Computed values

| crystal | symmetry | system | functional | remark | result | observed |
|---|---|---|---|---|---|---|
| MoTi | Pm-3m | - | TM | - | density of states within about 0.2 eV of the Fermi energy 1.784 states/eV per atom; Fermi-surface average of vF 4.072 10⁵ m/s | - |
| BaGeN2 | P4/nmm, tetragonal | - | DFT-PBEsol | - | density of states within about 0.2 eV of the Fermi energy 0.283 states/eV per atom; modulus of rigidity (Hill average) 32.31 GPa; Young's modulus (Voigt–Reuss–Hill average) 88.32 GPa; stiffness matrix element C11 158.4 GPa; stiffness matrix element C12 154.9 GPa; stiffness matrix element C13 51.80 GPa | - |
| LaTiN2 | R-3m | - | DFT-r2SCAN | - | density of states within about 0.2 eV of the Fermi energy 0.298 states/eV per atom; Fermi-surface average of vF 6.329 10⁵ m/s; direction-averaged ωp 5.185 eV; ħω_p,ab 5.203 eV; Drude plasma frequency for light polarized along c 5.148 eV; ρ0λ averaged over transport directions 12.55 10⁻¹⁶ Ω m² | - |
| Ta5ZrC3 | P3m1, trigonal | - | DFT-PBEsol | - | density of states within about 0.2 eV of the Fermi energy 0.431 states/eV per atom | - |
| LaCo2Al2B | P4/mmm | - | DFT-PBEsol | - | density of states within about 0.2 eV of the Fermi energy 0.588 states/eV per atom; spin polarization P close to the Fermi level 16.54 %; modulus of rigidity (Hill average) 78.66 GPa; Young's modulus (Voigt–Reuss–Hill average) 194.8 GPa; stiffness matrix element C11 275.4 GPa; stiffness matrix element C12 51.11 GPa | - |
| CdGeP2 (cadmium germanium phosphide) | P-4m2, tetragonal | at the lattice parameters of ZnGeP2 | DFT-PBEsol | - | density of states within about 0.2 eV of the Fermi energy 0.036 states/eV per atom | - |
| rock-salt zinc telluride | - | - | DFT (LDA) | - | density of states within about 0.2 eV of the Fermi energy 0.497 states/eV per atom; Fermi-surface average of vF 6.956 10⁵ m/s | - |
| In3BN2P2 | P-4m2, tetragonal | - | DFT-HSE06 | - | density of states within about 0.2 eV of the Fermi energy 0.061 states/eV per atom | - |
| ZrTaSe2Te2 | P3m1, trigonal | at the lattice parameters of ZrPtSe2Te2 | DFT-HSE06 | - | density of states within about 0.2 eV of the Fermi energy 0.432 states/eV per atom | - |
| BaCd2AuZn | I4mm, tetragonal | at the lattice parameters of BaMg2AuZn | MS-B86bl | - | density of states within about 0.2 eV of the Fermi energy 0.594 states/eV per atom | - |
| ordered Hf0.5Ti0.5N | Pmma, orthorhombic | - | DFT-PBEsol | - | density of states within about 0.2 eV of the Fermi energy 0.327 states/eV per atom; modulus of rigidity (Hill average) 157.6 GPa; Young's modulus (Voigt–Reuss–Hill average) 398.2 GPa; Poisson's ratio from the Hill-averaged bulk and shear moduli 0.263; isotropic aggregate VP 6.971 km/s; transverse elastic wave velocity in the polycrystal 3.951 km/s | - |
| RuPt3Ni2 | P3m1 | on the lattice of RuCo3Ni2 | DFT-r2SCAN | - | density of states within about 0.2 eV of the Fermi energy 1.042 states/eV per atom; spin polarization P close to the Fermi level -32.75 %; maximum local spin moment 0.812 μB | - |
| Rh3Al5 | P4mm, tetragonal | at the lattice parameters of Ag3Al5 | HISS | - | density of states within about 0.2 eV of the Fermi energy 0.385 states/eV per atom | - |
| Hf2PbC | P63/mmc | -0.75% biaxial strain in the (0001) plane | DFT-r2SCAN | - | density of states within about 0.2 eV of the Fermi energy 0.373 states/eV per atom; strain energy 1.907 meV per atom; average in-plane normal stress (+ tensile, − compressive) -2.216 GPa | - |
| ordered Hf0.5Zr0.5Li | P4mm, tetragonal | at the lattice parameters of HfZrAg2 | WC | - | density of states within about 0.2 eV of the Fermi energy 0.758 states/eV per atom; Fermi-surface average of vF 3.556 10⁵ m/s | - |
| Cu2Sb-type manganese aluminum germanide | P4/nmm, tetragonal | - | DFT-r2SCAN | - | density of states within about 0.2 eV of the Fermi energy 0.326 states/eV per atom; spin polarization P close to the Fermi level 47.01 %; maximum local spin moment 2.599 μB | ordered moment = 1.7 μB (Cu2Sb type, for Mn, M(I) site) |
| As2Al2N3P | Pmm2, orthorhombic | - | MGGAC | - | density of states within about 0.2 eV of the Fermi energy 0.033 states/eV per atom | - |
| Heusler TiFe2Sn | Fm-3m | - | WC | - | density of states within about 0.2 eV of the Fermi energy 0.259 states/eV per atom; Fermi-surface average of vF 1.508 10⁵ m/s | - |
| VPt | P4/mmm, tetragonal | (001) in-plane biaxial strain of +2%, no out-of-plane cell relaxation | DFT (LDA) | - | density of states within about 0.2 eV of the Fermi energy 0.830 states/eV per atom; Fermi-surface average of vF 3.911 10⁵ m/s | - |
| InCu5Sn2 | Amm2 | - | vdW-DF-cx | doubtful | density of states within about 0.2 eV of the Fermi energy 0.227 states/eV per atom | - |
| Pt5Al3 | Cmmm, orthorhombic | - | DFT-PBEsol | - | density of states within about 0.2 eV of the Fermi energy 0.310 states/eV per atom; modulus of rigidity (Hill average) 82.92 GPa; Young's modulus (Voigt–Reuss–Hill average) 221.8 GPa; Poisson's ratio from the Hill-averaged bulk and shear moduli 0.337; isotropic aggregate VP 4.711 km/s; transverse elastic wave velocity in the polycrystal 2.334 km/s | - |
| MnRuAl | P4/nmm | on the lattice of MnFeAl | rMS-RPBEl | - | density of states within about 0.2 eV of the Fermi energy 0.977 states/eV per atom | - |
| SrMgAgSi2 | I-4m2 | - | DFT (LDA) | - | density of states within about 0.2 eV of the Fermi energy 0.219 states/eV per atom | - |
| Hf2S | P63/mmc | - | MS-B86bl | doubtful | density of states within about 0.2 eV of the Fermi energy 0.449 states/eV per atom | - |